Computed values

| compound | symmetry | case | theory | CTE anisotropy Δα (max − min over a, b and c) between 300 K and 1600 K, from MD using a DFT-corrected force field [×10⁻⁶ K⁻¹] |
|---|---|---|---|---|
| Pa3AsN4 | Cmcm | temperature: 1600 | PET-MAD corrected by r2SCAN | 2.0 |
| Nb4AlSb2 | I4/mcm | temperature: 1600 | PET-MAD corrected by r2SCAN | 1.3 |
| titanium tantalum carbide (TiTaC2) | I41/amd, No. 141 | temperature: 1600 | PET-MAD corrected by r2SCAN | 0.8 |